DFT results

LiO8Sb3 (P2_1/c, monoclinic), (111) slab
functional: r2SCAN
surface energy: 1.37 J/m²

Sc8Ga4C3N (R-3m), no spin
functional: r2SCAN
formation energy: -0.82 eV per atom

BCoLa (P4/nmm, tetragonal)
functional: r2SCAN
volume: 18.1 Å³ per atom

Ga3Ni4Sc2 (Cmce, orthorhombic)
functional: r2SCAN
density: 6.95 g/cm³
energy above competing phases: 40 meV/atom
cohesive energy: 4.47 eV/atom
states at Fermi level: 0.54 per eV per atom

Ta2CoSi2 (C2/m), (31-1) surface
functional: r2SCAN
surface energy: 2.27 J/m²

InNb6Ta (Pm-3, cubic)
functional: r2SCAN
bulk modulus: 174 GPa

B2O6Sr3 (Pnnm, orthorhombic)
functional: r2SCAN
shear modulus: 34 GPa
Young's modulus: 91 GPa

CuAu-ordered AlAs2Ga
functional: r2SCAN
binding energy of a hydrogen-like donor: 17.3 meV
orbital radius of a hydrogen-like donor: 35.1 Å
static permittivity that screens a point charge: 11.7

GaIn3O6 (Ia-3, cubic), interstitial F
functional: the study of a defect (r²SCAN, against HSE06's band edges, with one trapped carrier's self-interaction removed)
defect's formation energy in mid-gap, under the growth that favours it: 1.57 eV
interstitial's formation energy in mid-gap, from its element: -1.26 eV

CrMg16P16Sr7 (C2/m, monoclinic)
functional: r²SCANh
formation energy: -1.07 eV per atom

Al2InPd8 (C2/m, monoclinic)
functional: r2SCAN
volume: 15.1 Å³ per atom

InTi3N2 (P63/mmc), (10-10) surface
functional: RPBE
remark: on (10−10), next to Ti
barrier to splitting gaseous H2O in RPBE: 0.01 eV
barrier to splitting adsorbed H2O in RPBE: 0.49 eV
transition-state energy for splitting H2O in RPBE: 0.006 eV
energy of H2O's fragments side by side in RPBE: -1.31 eV

Ga4Pt4Rb (I4/m, tetragonal), (130) slab
functional: r2SCAN
remark: perhaps lowered by a distortion
surface energy: 0.58 J/m²

MoO4Sc (Pbcn, orthorhombic)
functional: r2SCAN
formation energy: -2.81 eV per atom

As2Se5 (P-1, triclinic), (101) slab
functional: r2SCAN
surface energy: 0.16 J/m²

Gd2Os (I4/mmm)
functional: r2SCAN
net magnetic moment: 0.00 μB per atom

CuLiNi2Ru2Si2 (P-4m2, tetragonal)
functional: r2SCAN
volume: 11.4 Å³ per atom

Al2GaTi (I4/mmm, tetragonal)
functional: r2SCAN
bulk modulus: 115 GPa

BiCZr3 (Pnma, orthorhombic)
functional: r2SCAN
shear modulus: 59 GPa
Young's modulus: 154 GPa

CuGa3As2Te2 (P-4m2)
functional: r2SCAN
electronic permittivity by r2SCAN: 12.24

CuInSe4Sn (I-4, tetragonal), temperature: 300, doping: 20
functional: a constant relaxation time in r²SCAN with spin-orbit coupling
Seebeck coefficient with 10²⁰ electrons per cm³ at 300 K from the bands alone: -27 μV/K
Seebeck coefficient with 10²⁰ holes per cm³ at 300 K from the bands alone: 218 μV/K

GaNb5Sn2 (I4/mcm, tetragonal), (001) slab
functional: r2SCAN
work function: 3.87 eV

CuBeGaSe3 (Cm)
functional: HSE06
theoretical least direct gap: 1.79 eV
theoretical band gap with spin-orbit coupling: 1.77 eV

Cu2Ta4O11 (C2/c)
functional: HSE06
theoretical least direct gap: 2.84 eV
theoretical band gap with spin-orbit coupling: 2.55 eV
density: 8.19 g/cm³
energy above competing phases: 20 meV/atom

N48ScTa24Y7 (Cm, monoclinic)
functional: r²SCANh
theoretical band gap: 1.36 eV

O8SiSn6 (F-43m, cubic)
functional: HSE06
net magnetic moment: 0.00 μB per atom

K2NaFeO3 (C2/m), (100) surface
functional: r2SCAN
surface energy: 0.55 J/m²

ZrGeTe3 (Pnma), neutral Ge vacancy, Ge-rich
functional: r²SCAN+rVV10
formation energy: 0.87 eV

F36NbY11 (P1, triclinic)
functional: r2SCAN
volume: 11.4 Å³ per atom

Na2O3Zn2 (P4_32_12, tetragonal)
functional: the study of doping limits (r²SCAN, against HSE06's band edges)
n-type doping limit below the conduction-band bottom: -0.41 eV
p-type doping limit above the valence-band top: 0.34 eV

Hg5Se (C2/m, monoclinic)
functional: r²SCAN+rVV10
shear modulus: 7 GPa
Young's modulus: 20 GPa

LiTe4Y3 (I4/mmm, tetragonal)
functional: r²SCAN+rVV10
formation energy: -1.55 eV per atom